{"formula": "silver monofluoride", "sg": "P6₃/mmc", "case": "(101̄0) face, film 7.9 angstroms in thickness", "xc": "HSE06", "EA [eV]": 4.85}
{"formula": "PbSnSTe", "sg": "Cm", "case": "(010) surface, 8.6 Å film", "xc": "PBEsol", "EA [eV]": 3.83}